DFT results

When CaCd2ZnSe4 in R3m (at 4 GPa) is calculated with evGW0@PBEsol, the theoretical smallest valence-to-conduction band gap at the same k-point is 1.905 eV.

We ran PBEsol+SOC on Y2SiS in P4/mmm and found that its electronic density of states near the Fermi level (within about 0.2 eV) is 0.203 states/eV per atom and its mean Fermi speed is 5.567 10⁵ m/s.

When CdAlPSe in R3m is calculated with GAM, the cell volume per atom is 24.9 A^3/atom.

Experiment gives InN (phase not stated) a band gap of 0.7 eV (298 K, low doping, approximate). We ran HISS on rock-salt InN in Fm-3m (+1% uniaxial strain along [111]) and found that its theoretical band gap Eg is 1.94 eV.